{"formula": "VFeNi₂", "sg": "P4/mmm, no. 123", "case": "+1% (001) biaxial strain, out-of-plane dimension fixed", "xc": "PBEsol+DMFT", "largest long-lived d-shell local moment in the paramagnetic state [Bohr magnetons]": 0.734, "largest equal-time local magnetic moment of any d shell [Bohr magnetons]": 1.931, "QP mass enhancement": 1.765}
{"formula": "RhPS", "sg": "Pmn2₁, no. 31", "xc": "DFT (PBEsol)", "K0 [GPa]": 179}
{"formula": "TiSOCl₆", "sg": "P1̄, no. 2", "xc": "rev-vdW-DF2", "calculated smallest direct gap [eV]": 2.394}
{"formula": "anti-ThCr2Si2-type Dy₂BiO₂", "case": "at 2.5 GPa", "xc": "EV93", "remark": "doubtful: the run may have ended in a false, metastable or unconverged electronic or spin state", "density of electronic states g(E) within roughly 0.2 eV on either side of the Fermi level [states/eV per atom]": 2.195, "spin polarization near the Fermi level [%]": -94.74}
{"formula": "strontium hafnium selenide", "sg": "Amm2, no. 38", "case": "in the unit cell of BaHfSe₃", "xc": "SCAN0", "optical absorption threshold at 10 per micron [eV]": 2.784, "optical reflectivity at a wavelength of 589 nm [%]": 24.80, "real part of the complex refractive index at 589 nm": 2.984, "imaginary refractive index (589 nm)": 0.000, "real part of the complex refractive index at 193 nm": 2.141, "imaginary refractive index (193 nm)": 1.564}
{"formula": "NiRuF₆", "sg": "P312, no. 149", "case": "-1% [11̄00] uniaxial strain", "xc": "DFT (r2SCAN)", "a-axis length [Å]": 4.789, "c [Å]": 4.627, "mass per unit volume [g/cc]": 4.904, "mean nearest-neighbour distance [Å]": 1.940, "shortest Ru–neighbor distance in the first coordination shell [Å]": 1.924, "distance from Ru to its farthest first-shell neighbor [Å]": 1.952}
{"formula": "Ta₅Ru", "sg": "Cmmm, no. 65", "xc": "DFT (r2SCAN)", "a-axis length [Å]": 4.655, "unit-cell edge length b [Å]": 13.75, "c [Å]": 3.225, "mass per unit volume [g/cc]": 16.18, "mean nearest-neighbour distance [Å]": 2.778}
{"formula": "RuFe₂ZnC", "sg": "P4/mmm, no. 123", "case": "+3.6% [001] uniaxial strain", "xc": "hybrid DFT (HSE06)", "remark": "doubtful", "magnetization M [μB/atom]": 0.90}
{"formula": "Pd₃Cu₂AgIn₂", "sg": "R3m, no. 160", "case": "in the unit cell of Pd₃Au₂AgIn₂", "xc": "hybrid DFT (HSE06)", "density of electronic states g(E) within roughly 0.2 eV on either side of the Fermi level [states/eV per atom]": 0.320}
{"formula": "Li₅AgO₄", "sg": "C2/m, no. 12", "xc": "SevenNet-l3i5 (machine-learned potential)", "formation enthalpy [eV per atom]": -1.46}
{"formula": "Ta₃Ni₄", "sg": "I4/mmm, no. 139", "case": "(110) biaxial strain, ε = -1.6%", "xc": "SevenNet-l3i5 (machine-learned potential)", "energy relative to the unstrained structure [meV/atom]": 7.161, "mean in-plane normal stress in the tension-positive convention [GPa]": -5.313}
{"formula": "cadmium metasilicate", "sg": "P2₁/c, no. 14", "xc": "hybrid DFT (HSE06)", "CBM effective mass [m0]": 0.39}